DFT results

clean (110)-oriented InP surface, reaction SiH4(g) → SiH3* + H* (dissociative adsorption; SiH3 goes to the P atom and H to the In atom) at two bonded surface atoms (bare In and bare P), calculated in a cell of 1.47 square nanometers | HSE06-D3(BJ)//r²SCAN+rVV10 (remark: r2SCAN+rVV10 missed its lab check on barriers) | activation energy from the adsorbed state 1.20 eV | ΔE‡ relative to separated reactants 0.75 eV | activation barrier for the reverse reaction 1.64 eV | overall activation energy (maximum energy increase from any state to any later state) 1.20 eV
clean Si(001)-2×1, with one Sn atom in the nearest like top site that isn't bonded to the site, reaction BH3(g) → BH2* + H* (dissociative adsorption) at the two atoms of one dimer (bare Si and bare Si), 2.36 nm² cell | r²SCAN+rVV10 (remark: this method missed its lab check on barriers) | activation energy from the adsorbed state 0.09 eV | apparent activation energy (TS relative to the separated reactants) -2.07 eV | activation energy of the reverse reaction 0.02 eV
amorphous SiO2 with 4.1 OH per nm², etch step (*O)3Si(OH) + HI(g) → (*O)3SiI + H2O(g) (HI replacing OH), at a site where one Si atom starts bonded to O at 1.59, O at 1.61, O at 1.64, O at 1.65 Å, 1.45 nm² cell | r²SCAN+rVV10 (remark: this method missed its lab check on barriers; a lower path may exist; one patch of a glass that a learned potential made; one site of one small amorphous model; the surface is metastable, as it has a lower form) | activation energy from the adsorbed state 1.62 eV | energy of the transition state relative to the isolated reactants 1.22 eV | reverse reaction barrier with the products still adsorbed 1.10 eV
clean GaAs(001)-c(4×4)β, reaction H2O(g) → OH* + H* (dissociative adsorption) at the two atoms of one dimer (bare As and bare As), the dimer is the middle one of its block, 1.28 nm² cell | HSE06-D3(BJ)//r²SCAN+rVV10 (remark: r2SCAN+rVV10 missed its lab check on barriers) | activation energy from the adsorbed state 2.29 eV | apparent activation energy (TS relative to the separated reactants) 2.01 eV | activation energy of the reverse reaction 0.65 eV
Mo (110), bare, reaction OctSH → C8H17S* + H* (by C-H scission; OctSH = 1-octanethiol), cell footprint 1.54 nm² | r²SCAN+rVV10 (remark: this method missed its lab check on barriers) | activation barrier from the adsorbed state 0.80 eV | apparent barrier (transition state vs. separated reactants) -1.76 eV
LiF(100) slab, ligand transfer F* + AlCl(CH3)2 → CH3* + AlFCl(CH3), which hands CH3 to a top Li atom (originally bonded to 5 F), simulation cell with a 1.18 nm² cross-section parallel to the surface | HSE06-D3(BJ)//r²SCAN+rVV10 (remark: r2SCAN+rVV10 missed its lab check on barriers; a higher saddle may lie on the way; a lower path may exist) | activation energy from the adsorbed state 2.10 eV | energy of the transition state relative to the isolated reactants 0.44 eV | reverse reaction barrier with the products still adsorbed 0.65 eV | effective activation energy Ea,eff (largest uphill climb from any state to a later one, desorption included) 3.24 eV
germanium (100) surface, 2×1 dimer reconstruction, with one hydrogen atom on each dimer atom, reaction Ge-H* + SiH2Cl2 → Ge-Cl* + SiH3Cl, cell footprint 1.28 nm² | HSE06-D3(BJ)//r²SCAN+rVV10 (remark: r2SCAN+rVV10 missed its lab check on barriers) | activation barrier from the adsorbed state 1.34 eV | apparent barrier (transition state vs. separated reactants) 0.90 eV
Si(111):H (1 H per top Si), etch step (*Si)GeH(OH)2 + HF(g) + H2O(g) → *SiH + GeHF(OH)2(g) + H2O(g) (HF breaking the last Ge-Si back bond, with H2O as the proton's relay), computational cell spanning 1.15 nm² in the surface plane | HSE06-D3(BJ)//r²SCAN+rVV10 (remark: r2SCAN+rVV10 missed its lab check on barriers) | activation energy from the adsorbed state 2.05 eV | E(TS) − E(separated reactants) 0.96 eV | E(TS) − E(adsorbed products) 1.71 eV | largest forward energy span between any two states of the reaction profile, including desorption 2.05 eV
otherwise H-covered Si(001)-2×1, reaction GeH3* + H* → GeH2* + H2(g) (elimination from an adsorbed fragment; the group's H leaves with the other site's H) at neighbouring atoms of two dimers in one row (Ge-GeH3 and Ge-H), 2.36 nm² cell | RPBE//r²SCAN+rVV10 (remark: not checked against measurements) | E_act 2.01 eV | barrier for the back reaction out of an intermediate 1.30 eV
amorphous MoO₃ surface bearing 4.1 OH groups per square nanometer, a model of the native oxide on Mo metal, reaction Hf(NMe2)4 → Hf(NMe2)3* + NMe2* (Hf(NMe2)4 = tetrakis(dimethylamido)hafnium) at a full inhibitor layer of acetic acid (bound by AcOH + OH* → C2H3O2* + H2O; 4.1 per nm²), cell footprint 1.46 nm² | r²SCAN+rVV10 (remark: not checked against measurements; a lower path may exist; from a constrained structure, not a true saddle; includes a rearrangement of the surface; one patch of a glass that a learned potential made; other bonds change too; the reference layer relaxed to a lower form) | activation barrier from the adsorbed state 0.54 eV
bare TiN(100), reaction Ru(EtCp)(dmpd) → Ru(dmpd)* + EtCp* (Ru(EtCp)(dmpd) = (2,4-dimethylpentadienyl)(ethylcyclopentadienyl)ruthenium) at a full inhibitor layer of butanethiol (bound by BuSH → C4H9S* + ½ H2; 5.6 per nm²), less one molecule per cell,, 1.78 nm² cell | r²SCAN+rVV10 (remark: not checked against measurements; from a constrained structure, not a true saddle; its electronic state is in doubt; the reference layer relaxed to a lower form) | activation barrier from the adsorbed state 6.61 eV
W (110), bare, reaction Hf(OtBu)4 → C16H35HfO4* + H* (by C-H scission; Hf(OtBu)4 = tetrakis(tert-butoxo)hafnium), cell footprint 1.48 nm² | optB88-vdW//r²SCAN+rVV10 (remark: r2SCAN+rVV10 missed its lab check on barriers) | activation barrier from the adsorbed state 0.53 eV | apparent barrier (transition state vs. separated reactants) -2.36 eV
fluorinated β-Ga2O3(010), with 11.6 F per nm², ligand transfer F* + GeCl4 → Cl* + GeFCl3, which hands Cl to a top Ga atom (originally bonded to 3 F and 2 O), 1.37 nm² cell | ωB97M-V//r²SCAN+rVV10 (remark: r2SCAN+rVV10 missed its lab check on barriers; the surface is metastable, as it has a lower form) | activation energy from the adsorbed state 0.53 eV | energy of the transition state relative to the isolated reactants -0.28 eV | reverse reaction barrier with the products still adsorbed 0.33 eV
HfF₄ in amorphous form, ligand transfer F* + HCl → Cl* + HF, which hands Cl to a top Hf atom (originally bonded to 6 F), simulation cell with a 1.39 nm² cross-section parallel to the surface | RPBE//r²SCAN+rVV10 (remark: r2SCAN+rVV10 missed its lab check on barriers; one site of one small amorphous model) | activation energy from the adsorbed state 0.42 eV | energy of the transition state relative to the isolated reactants 0.54 eV | reverse reaction barrier with the products still adsorbed 0.12 eV | effective activation energy Ea,eff (largest uphill climb from any state to a later one, desorption included) 0.54 eV
amorphous Si₃N₄ network, reaction Si-N + H2 → Si-H + H-N of one molecule with one Si-N bond, for the bond with the lowest-energy transition state found | PBE0-D3(BJ) on r²SCAN+rVV10 geometries (remark: barely checked against measurements; a learned potential made the glass; probably about 0.2 eV too low, to judge by coupled cluster on molecules) | barrier height from the molecule's lowest-energy configuration adjacent to the bond 0.67 eV
a-Al₂O₃ slab with 7.2 surface OH per nm², reaction HfI4 → HfI3* + I*, cell footprint 1.11 nm² | optB88-vdW//r²SCAN+rVV10 (remark: r2SCAN+rVV10 missed its lab check on barriers; includes a surface proton's move; one patch of a glass that a learned potential made; other bonds change too; the slab has a lower form) | activation barrier from the adsorbed state 0.22 eV
H₁₂Si₁₀₈ model of a-Si:H with 10% H, reaction Si-H + H2O → Si-OH + H2 of one molecule with one Si-H bond, at one 1.5 Å bond picked as typical, with the attacked Si bonded to 2 H and 2 Si, and the leaving H to 1 Si | r²SCAN+rVV10 (remark: barely checked against measurements; a learned potential made the glass; probably about 0.2 eV too low, to judge by coupled cluster on molecules) | barrier height from the molecule's lowest-energy configuration adjacent to the bond 1.32 eV
amorphous Si2N2O with 1.7 NH2, 3.4 OH and 3.4 NH per nm², reaction N-H* + Ge2H6 → N-GeH2(GeH3)* + H2, 1.18 nm² cell | rev-vdW-DF2//r²SCAN+rVV10 (remark: r2SCAN+rVV10 missed its lab check on barriers; its edge-sharing tetrahedra may be unusually reactive; one patch of a glass that a learned potential made; the slab has a lower form) | activation barrier from the adsorbed state 1.70 eV | apparent barrier (transition state vs. separated reactants) 1.29 eV
a-HfO₂ slab with 6.7 surface OH per nm², reaction O-H* + SiMe2(nBu)(NMe2) → O-SiMe2(nBu)* + HNMe2 (SiMe2(nBu)(NMe2) = butyl(dimethylamino)dimethylsilane), cell footprint 1.19 nm² | optB88-vdW//r²SCAN+rVV10 (remark: r2SCAN+rVV10 missed its lab check on barriers; crowded by its periodic images; one patch of a glass that a learned potential made) | activation barrier from the adsorbed state 1.02 eV
clean Si0.25Ge0.75(001)-2×1, strained to the lattice of Si (−3.0%), reaction SiH4(g) → SiH3* + H* (dissociative adsorption) at the two atoms of one dimer (bare Si and bare Si), 2.36 nm² cell | HSE06-D3(BJ)//r²SCAN+rVV10 (remark: r2SCAN+rVV10 missed its lab check on barriers; one random arrangement of the alloy) | activation energy from the adsorbed state 0.33 eV | apparent activation energy (TS relative to the separated reactants) -0.13 eV | activation energy of the reverse reaction 2.12 eV | overall activation energy, largest rise from any state to a later one 0.33 eV
clean β2(2×4) reconstruction of GaAs(001), reaction 2 P (top layer) → P2(g) + a dimer vacancy (desorption of a group V dimer) at the two atoms of one dimer (bare P and bare P), outermost-layer dimer, 2.55 nm² slab cell | ωB97M-V//r²SCAN+rVV10 (remark: not checked against measurements; a lower path may exist; no saddle was found) | E_act 3.00 eV
bare Ru(0001), reaction Ru(chd)(CO)3 → C9H7O3Ru* + H* (by C-H scission; Ru(chd)(CO)3 = tricarbonyl(1,3-cyclohexadiene)ruthenium), 1.01 nm² cell | RPBE//r²SCAN+rVV10 (remark: r2SCAN+rVV10 missed its lab check on barriers; a lower path may exist) | activation barrier from the adsorbed state 1.18 eV | apparent barrier (transition state vs. separated reactants) 0.14 eV
hydroxylated hexagonal La₂O₃(0001) (10.0 OH nm⁻²), reaction O-H* + Hf(NMe2)4 → O-Hf(NMe2)3* + HNMe2 (first ligand exchange), cell cross-section 1.20 nm² parallel to the surface | r²SCAN+rVV10 (remark: this method missed its lab check on barriers) | activation energy from the adsorbed state 0.28 eV | apparent activation energy (TS relative to the separated reactants) -1.74 eV | reverse activation barrier measured from the adsorbed final state 0.34 eV | maximum uphill energy along the full pathway through desorption, from any state to any later one 0.60 eV
Cu(100) with 1.0×10¹⁴ H/cm² on its terrace, etch step *Cu + *H → CuH(g) (the Cu is an adatom, and takes H from the terrace), simulation cell with a 1.01 nm² cross-section parallel to the surface | rev-vdW-DF2//r²SCAN+rVV10 (remark: not checked against measurements; a higher saddle may lie on the way) | E_act 0.22 eV | reverse reaction barrier with the products still adsorbed 0.07 eV | effective activation energy Ea,eff (largest uphill climb from any state to a later one, desorption included) 2.58 eV